Computed values

r2SCAN meta-GGA run on monoclinic Au2 Ir1 Zn6 (C2/m, monoclinic) finished: formation energy = -0.24 eV per atom
vdW-DF-C09 run on cubic Au1 Bi1 Sn1 (F-43m, cubic) finished: formation energy = 0.00 eV per atom
DFT (PBEsol) run on Nb2 Pt2 S1 Se3 Te4, two-dimensional (2D) nanosheet finished: formation energy = -0.43 eV per atom
HSE06 hybrid DFT run on orthorhombic Ni2 Y1 Zn1 (Pmma, orthorhombic) (remark: doubtful: it includes the strain energy of another functional's geometry) finished: formation energy = -0.38 eV per atom
r²SCAN+D3(BJ) run on W2S3Te (C2/m) finished: formation energy = -0.74 eV per atom
optB86b-vdW run on monoclinic Rh1 Ta1 (P2/m, monoclinic) (remark: doubtful: it includes the strain energy of another functional's geometry) finished: formation energy = -0.45 eV per atom
r2SCAN meta-GGA run on tetragonal In1 S4 Sc8 (I4/m, tetragonal) finished: formation energy = -1.38 eV per atom
DFT-LDA run on monoclinic cobalt phosphoselenide (P2_1/c, monoclinic) (remark: doubtful: it includes the strain energy of another functional's geometry) finished: formation energy = -0.60 eV per atom
PET-OMat-S (machine-learned potential) run on orthorhombic platinum digermanide (Pnnm, orthorhombic) finished: formation energy = -0.35 eV per atom
MACE-MPA-0 (machine-learned potential) run on monoclinic Ga4 Nb3 O16 Ta1 (C2, monoclinic) finished: formation energy = -2.46 eV per atom
r²SCAN+rVV10 run on monoclinic Ni1 Pt1 Sb4 (P2/m, monoclinic) finished: formation energy = -0.35 eV per atom
MACE-MPA-0 (machine-learned potential) run on orthorhombic Ba2 Ge6 Ni1 Pt1 (Amm2, orthorhombic) finished: formation energy = -0.55 eV per atom
r2SCAN meta-GGA run on tetragonal Sc1 Zn2 Zr1 (P4/mmm, tetragonal) finished: formation energy = -0.37 eV per atom
DFT-LDA run on Ti4Si5Ge3 (Cm) (remark: doubtful: it includes the strain energy of another functional's geometry) finished: formation energy = -0.56 eV per atom
r2SCAN meta-GGA run on orthorhombic Co1 Ta1 (Cmcm, orthorhombic) finished: formation energy = -0.08 eV per atom
PET-OMat-S (machine-learned potential) run on monoclinic Pt3 Se5 Te1 (Cm, monoclinic) (remark: doubtful: it includes the strain energy of another functional's geometry) finished: formation energy = -0.39 eV per atom
r²SCAN+D4 run on tetragonal Br4 Cl2 Rb2 Te1 (I4/m, tetragonal) (remark: doubtful) finished: formation energy = -1.41 eV per atom
MACE-MPA-0 (machine-learned potential) run on La2Pd2Pt4Ga (C2) finished: formation energy = -0.94 eV per atom
HSE06 hybrid DFT run on tetragonal Ge1 Hf2 O8 Si1 (I-4m2, tetragonal) finished: formation energy = -3.07 eV per atom
DFT-LDA run on monoclinic Cd5 S3 Se3 Zn1 (Pm, monoclinic) (remark: doubtful: it includes the strain energy of another functional's geometry) finished: formation energy = -0.63 eV per atom
r2SCAN meta-GGA run on orthorhombic Cu2 Hg1 S2 Se2 Si1 (Fmm2, orthorhombic) finished: formation energy = -0.43 eV per atom
DFT (PBEsol) run on rhombohedral As2 Ga3 In1 N2 (R3m, rhombohedral) finished: formation energy = 0.03 eV per atom
rVV10 run on orthorhombic tungsten ditelluride finished: formation energy = -0.01 eV per atom [expt.: formation enthalpy = -38 kJ/mol (single crystal, 298.15 K, fluorine combustion calorimetry)]
r²SCAN-L run on rhombohedral Ag2 Al7 Ca3 (R-3m, rhombohedral) (remark: doubtful: it includes the strain energy of another functional's geometry) finished: formation energy = -0.33 eV per atom
TM run on Zr3GaC (Cmcm) (remark: doubtful: it includes the strain energy of another functional's geometry) finished: formation energy = -0.79 eV per atom
DFT (PBEsol) run on rhombohedral Hf2 N2 Zr1 (R3m, rhombohedral) finished: formation energy = -1.51 eV per atom
PET-OMat-S (machine-learned potential) run on rhombohedral Ag1 Cu2 Pt1 (R-3m, rhombohedral) finished: formation energy = -0.02 eV per atom
WC run on monoclinic Ga1 In1 S3 (Cc, monoclinic) finished: formation energy = -0.70 eV per atom
AM05 run on orthorhombic tantalum hemicarbide (Pnma, orthorhombic) (remark: doubtful: it includes the strain energy of another functional's geometry) finished: formation energy = -0.64 eV per atom [expt.: Ta2C (P-3m1): formation enthalpy = -202.92 kJ/mol (298 K)]
MS-PBEl run on rhombohedral sodium hexachlorozirconate (R-3, rhombohedral), two-dimensional (2D) nanosheet, 1L (remark: doubtful: it includes the strain energy of another functional's geometry) finished: formation energy = -1.87 eV per atom
DFT (PBEsol) run on trigonal Ag1 Cu2 Ru1 (P3m1, trigonal) finished: formation energy = 0.29 eV per atom
r²SCAN+SOC run on Mg3Y3CuZn2 (P-62m) (remark: doubtful: it includes the strain energy of another functional's geometry) finished: formation energy = -0.30 eV per atom